Computed values

Within LC-ωPBE-D3(BJ)/SMD//B3LYP-D4 with no outer waters, the aqueous equilibrium [Cu(H2O)6]²⁺ + C5H7NO4²⁻ ⇌ [Cu(C5H7NO4)(H2O)3] + 3 H2O (ligand, in any protonation state: L-glutamate) (remark: the same calculation in ωB97M-V/SMD missed its lab check; the method's mean absolute error on like measurements is 8.8 log units) is found to have a log K for binding at 25 °C of 26.3. the aqueous equilibrium [In(H2O)6]³⁺ + C10H12N2O8⁴⁻ ⇌ [In(C10H12N2O8)(H2O)2]⁻ + 4 H2O (ligand, in any protonation state: ethylenediaminetetraacetate) was studied in PBE0-D3(BJ)/SMD//B3LYP-D4 with no outer waters (remark: the same calculation in ωB97M-V/SMD missed its lab check; the method's mean absolute error on like measurements is 8.8 log units), where its log K for binding at 25 °C equals 60.0. [Pd(H2O)4]²⁺ + C6H5N3 ⇌ [Pd(C6H5N3)(H2O)3]²⁺ + H2O in water (ligand, in any protonation state: benzotriazole) was studied in ωB97M-V/C-PCM//B3LYP-D4 with no outer waters (remark: the same calculation in ωB97M-V/SMD missed its lab check), where its log K for binding at 25 °C equals 9.9. aqueous complex formation ([Co(H2O)6]^2+ + C3H5NO2S^2- = [Co(C3H5NO2S)(H2O)3] + 3 H2O) (ligand, in any protonation state: L-cysteinate) was studied in ωB97M-V/SMD//B3LYP-D4 with no outer waters (remark: this method missed its lab check; the method's mean absolute error on like measurements is 8.1 log units), where its log K for binding at 25 °C equals 26.4 and its standard molar Gibbs energy of reaction at 25 °C equals -150.5 kJ mol⁻¹. the aqueous equilibrium [Ru(H2O)6]³⁺ + SO4²⁻ ⇌ [Ru(SO4)(H2O)5]⁺ + H2O (ligand, in any protonation state: sulfate) was studied in r2SCAN-D4/SMD//B3LYP-D4 with 12 explicit outer waters (remark: the same calculation in ωB97M-V/SMD missed its lab check; the method's mean absolute error on like measurements is 1.9 log units; a structure keeps a stray imaginary mode), where its log K for binding at 25 °C equals 5.2. the aqueous equilibrium [Zn(C3H4N2)(H2O)5]²⁺ + C3H4N2 ⇌ [Zn(C3H4N2)2(H2O)4]²⁺ + H2O (ligand, in any protonation state: pyrazole) was studied in r2SCAN-D4/SMD//B3LYP-D4 with no outer waters (remark: the same calculation in ωB97M-V/SMD missed its lab check; the method's mean absolute error on like measurements is 8.8 log units), where its log K for binding at 25 °C equals 1.3. Within r2SCAN-D4/SMD//B3LYP-D4 with 12 explicit outer waters, the reaction [LaF2(H2O)6]⁺ + F⁻ ⇌ [LaF3(H2O)5] + H2O in aqueous solution (remark: the same calculation in ωB97M-V/SMD missed its lab check; the method's mean absolute error on like measurements is 1.9 log units) is found to have a log K for binding at 25 °C of 2.4. Within ωB97M-V/SMD//B3LYP-D4 with no outer waters, the displacement of 3 H2O from aqueous [Bi(H2O)8]³⁺ by one C2H2N3⁻ anion to form [Bi(C2H3N3)(OH)(H2O)4]²⁺ (ligand, in any protonation state: 1,2,4-triazole) (remark: this method missed its lab check; the method's mean absolute error on like measurements is 8.1 log units) is found to have a log K for binding at 25 °C of 15.9 and a standard molar Gibbs energy of reaction at 25 °C of -90.9 kJ mol⁻¹. Within PBE0-D3(BJ)/SMD//B3LYP-D4 with 12 explicit outer waters, the aqueous equilibrium [VOF(H2O)4]⁺ + F⁻ ⇌ [VOF2(H2O)3] + H2O (remark: the same calculation in ωB97M-V/SMD missed its lab check; the method's mean absolute error on like measurements is 2.2 log units) is found to have a log K for binding at 25 °C of 2.4. Within PBE0-D3(BJ)/SMD//B3LYP-D4 with no outer waters, the substitution equilibrium [TiF(H2O)5]³⁺ + F⁻ ⇄ [TiF2(H2O)4]²⁺ + H2O in aqueous medium (remark: the same calculation in ωB97M-V/SMD missed its lab check; the method's mean absolute error on like measurements is 8.8 log units) is found to have a log K for binding at 25 °C of 35.5. Within ωB97M-V/SMD//B3LYP-D4 with no outer waters, the ligand-exchange equilibrium [Hg(NH3)(H2O)5]²⁺ + NH3 ⇌ [Hg(NH3)2(H2O)3]²⁺ + 2 H2O in water (remark: this method missed its lab check; the method's mean absolute error on like measurements is 8.1 log units) is found to have a log K for binding at 25 °C of 12.1 and a standard molar Gibbs energy of reaction at 25 °C of -68.9 kJ mol⁻¹. Within r2SCAN-D4/SMD//B3LYP-D4 with no outer waters, the aqueous equilibrium [Au(H2O)4]³⁺ + C5H7O2⁻ ⇌ [Au(C5H7O2)(H2O)3]²⁺ + H2O (ligand, in any protonation state: acetylacetonate) (remark: the same calculation in ωB97M-V/SMD missed its lab check; the method's mean absolute error on like measurements is 8.8 log units; a structure keeps a stray imaginary mode) is found to have a log K for binding at 25 °C of 46.9. the aqueous equilibrium [GeF3]⁻ + F⁻ ⇌ [GeF4]²⁻ was studied in LC-ωPBE-D3(BJ)/SMD//B3LYP-D4 with no outer waters (remark: the same calculation in ωB97M-V/SMD missed its lab check; the method's mean absolute error on like measurements is 8.8 log units), where its log K for binding at 25 °C equals -4.2. Within PBE0-D3(BJ)/SMD//B3LYP-D4 with 12 explicit outer waters, the aqueous equilibrium [In(H2O)6]³⁺ + C6H4NO2⁻ ⇌ [In(C6H4NO2)(H2O)4]²⁺ + 2 H2O (ligand, in any protonation state: picolinate) (remark: the same calculation in ωB97M-V/SMD missed its lab check; the method's mean absolute error on like measurements is 2.2 log units) is found to have a log K for binding at 25 °C of 11.2. the aqueous equilibrium [Al(H2O)6]³⁺ + NO3⁻ ⇌ [Al(NO3)(H2O)5]²⁺ + H2O (ligand, in any protonation state: nitrate) was studied in PBE0-D3(BJ)/SMD//B3LYP-D4 with no outer waters (remark: the same calculation in ωB97M-V/SMD missed its lab check; the method's mean absolute error on like measurements is 8.8 log units), where its log K for binding at 25 °C equals 2.4. the ligand-exchange reaction [Cu(H2O)4]⁺ + C2H7NO → [Cu(C2H7NO)(H2O)]⁺ + 3 H2O in aqueous solution (ligand, in any protonation state: ethanolamine) was studied in ωB97M-V/SMD//B3LYP-D4 with 12 explicit outer waters (remark: this method missed its lab check; the method's mean absolute error on like measurements is 1.8 log units), where its log K for binding at 25 °C equals 3.4 and its standard molar Gibbs energy of reaction at 25 °C equals -19.2 kJ mol⁻¹. Within LC-ωPBE-D3(BJ)/SMD//B3LYP-D4 with no outer waters, the reaction [GeF5(H2O)]⁻ + F⁻ ⇌ [GeF6]²⁻ + H2O in aqueous solution (remark: the same calculation in ωB97M-V/SMD missed its lab check; the method's mean absolute error on like measurements is 8.8 log units) is found to have a log K for binding at 25 °C of 16.2. the aqueous equilibrium [Cu(H2O)6]²⁺ + I⁻ ⇌ [CuI(H2O)4]⁺ + 2 H2O was studied in PBE0-D3(BJ)/SMD//B3LYP-D4 with 12 explicit outer waters (remark: the same calculation in ωB97M-V/SMD missed its lab check; the method's mean absolute error on like measurements is 2.2 log units), where its log K for binding at 25 °C equals 3.2. the aqueous equilibrium [Bi(H2O)8]³⁺ + HO2⁻ ⇌ [Bi(H2O2)(OH)(H2O)4]²⁺ + 3 H2O (ligand, in any protonation state: peroxide) was studied in r2SCAN-D4/SMD//B3LYP-D4 with no outer waters (remark: the same calculation in ωB97M-V/SMD missed its lab check; the method's mean absolute error on like measurements is 8.8 log units), where its log K for binding at 25 °C equals 18.0. the substitution equilibrium [Ga(H2O)6]³⁺ + Cl⁻ ⇄ [GaCl(H2O)5]²⁺ + H2O in aqueous medium was studied in ωB97M-V/SMD//B3LYP-D4 with no outer waters (remark: this method missed its lab check; the method's mean absolute error on like measurements is 8.1 log units), where its log K for binding at 25 °C equals 11.7 and its standard molar Gibbs energy of reaction at 25 °C equals -66.5 kJ mol⁻¹. [Zn(H2O)6]²⁺ + C3H4N2 ⇌ [Zn(C3H4N2)(H2O)5]²⁺ + H2O in water (ligand, in any protonation state: pyrazole) was studied in r2SCAN-D4/SMD//B3LYP-D4 with no outer waters (remark: the same calculation in ωB97M-V/SMD missed its lab check; the method's mean absolute error on like measurements is 8.8 log units), where its log K for binding at 25 °C equals 1.6. the aqueous equilibrium [Cu(CH2N5)(H2O)5]⁺ + CH2N5⁻ ⇌ [Cu(CH2N5)2(H2O)3] + 2 H2O (ligand, in any protonation state: 5-aminotetrazolate) was studied in r2SCAN-D4/SMD//B3LYP-D4 with no outer waters (remark: the same calculation in ωB97M-V/SMD missed its lab check; the method's mean absolute error on like measurements is 8.8 log units), where its log K for binding at 25 °C equals 8.3. Within ωB97M-V/SMD//B3LYP-D4 with no outer waters, the aqueous complexation reaction [In(H2O)6]3+ + C2H4N4 = [In(C2H4N4)(H2O)5]3+ + H2O (ligand, in any protonation state: 3-amino-1,2,4-triazole) (remark: this method missed its lab check; the method's mean absolute error on like measurements is 8.1 log units) is found to have a log K for binding at 25 °C of 4.3 and a standard molar Gibbs energy of reaction at 25 °C of -24.8 kJ mol⁻¹. Within r2SCAN-D4/SMD//B3LYP-D4 with no outer waters, the aqueous equilibrium [Al(H2O)6]³⁺ + C6H15NO3 ⇌ [Al(C6H16NO3)(OH)(H2O)4]³⁺ + H2O (ligand, in any protonation state: triethanolamine) (remark: the same calculation in ωB97M-V/SMD missed its lab check; the method's mean absolute error on like measurements is 8.8 log units) is found to have a log K for binding at 25 °C of 12.9. Within r2SCAN-D4/SMD//B3LYP-D4 with no outer waters, aqueous complex formation ([Cd(H2O)7]^2+ + SO4^2- = [Cd(SO4)(H2O)5] + 2 H2O) (ligand, in any protonation state: sulfate) (remark: the same calculation in ωB97M-V/SMD missed its lab check; the method's mean absolute error on like measurements is 8.8 log units) is found to have a log K for binding at 25 °C of 11.2. aqueous complex formation ([Zn(H2O)6]^2+ + H2PO4^- = [Zn(H2PO4)(H2O)5]^+ + H2O) (ligand, in any protonation state: phosphate) was studied in PBE0-D3(BJ)/SMD//B3LYP-D4 with no outer waters (remark: the same calculation in ωB97M-V/SMD missed its lab check; the method's mean absolute error on like measurements is 8.8 log units), where its log K for binding at 25 °C equals 5.4. Within LC-ωPBE-D3(BJ)/SMD//B3LYP-D4 with no outer waters, the aqueous equilibrium [CeF5(H2O)2]⁻ + F⁻ ⇌ [CeF6]²⁻ + 2 H2O (remark: the same calculation in ωB97M-V/SMD missed its lab check; the method's mean absolute error on like measurements is 8.8 log units) is found to have a log K for binding at 25 °C of 16.2. Within PBE0-D3(BJ)/SMD//B3LYP-D4 with 12 explicit outer waters, [Hg(H2O)6]²⁺ + C3H4N2 ⇌ [Hg(C3H4N2)(H2O)5]²⁺ + H2O in water (ligand, in any protonation state: imidazole) (remark: the same calculation in ωB97M-V/SMD missed its lab check; the method's mean absolute error on like measurements is 2.2 log units) is found to have a log K for binding at 25 °C of 7.2. the ligand exchange reaction [Ru(H2O)6]³⁺ + C2H3N4⁻ → [Ru(C2H4N4)(OH)(H2O)4]²⁺ + H2O in water (ligand, in any protonation state: 3-amino-1,2,4-triazole) was studied in r2SCAN-D4/SMD//B3LYP-D4 with no outer waters (remark: the same calculation in ωB97M-V/SMD missed its lab check; the method's mean absolute error on like measurements is 8.8 log units), where its log K for binding at 25 °C equals 35.8. the aqueous ligand exchange [Zn(H2O)6]²⁺ + Cl⁻ → [ZnCl(H2O)5]⁺ + H2O was studied in LC-ωPBE-D3(BJ)/SMD//B3LYP-D4 with no outer waters (remark: the same calculation in ωB97M-V/SMD missed its lab check; the method's mean absolute error on like measurements is 8.8 log units), where its log K for binding at 25 °C equals 8.7. the ligand exchange reaction [Fe(H2O)6]³⁺ + C7H5N2⁻ → [Fe(C7H6N2)(OH)(H2O)4]²⁺ + H2O in water (ligand, in any protonation state: benzimidazole) was studied in ωB97M-V/C-PCM//B3LYP-D4 with no outer waters (remark: the same calculation in ωB97M-V/SMD missed its lab check), where its log K for binding at 25 °C equals 35.7. Within r2SCAN-D4/SMD//B3LYP-D4 with no outer waters, the displacement of H2O from neutral [CoF3(H2O)3] by F⁻ in water to give the [CoF4(H2O)2]⁻ anion (remark: the same calculation in ωB97M-V/SMD missed its lab check; the method's mean absolute error on like measurements is 8.8 log units) is found to have a log K for binding at 25 °C of 13.4.